Simulation summary

| Formula | System | Functional | Remark | O 1s BE shift vs. mean O BE of the defect-free film [eV] |
|---|---|---|---|---|
| glassy InGaZnO4 | O atom (neighbours Ga at 1.90 Å (which has 5 O), In at 2.09 Å (6 O), In at 2.10 Å (5 O); 2.55 Å from the defect) at an O vacancy (charge +2; the missing O was bonded to 2 In and 1 Zn; nearest metals Zn at 2.1 Å, In at 2.2 Å, In at 2.4 Å, Ga at 3.1 Å and Ga at 3.4 Å) | LAK ΔSCF on r2SCAN geometries | not checked against measurements; a learned potential made the glass; without the cell's charged background, about 0.2 eV higher per unit of positive charge | -0.07 |